{"formula": "phosphorus substituting for silicon with added hydrogen close to the interface between HfO2 and Si(001)", "case": "0.4 Å into the Si from interface 1, the upper (001) face of Si against HfO2", "xc": "HSE", "remark": "one site in one model; includes a wider rearrangement of the stack; the passivant doesn't stay bonded at the defect; not checked against measurements", "binding energy (positive = bound) relative to interstitial H located 7.9 Å into the Si, with the Fermi level at the Si valence band maximum [eV]": 0.58}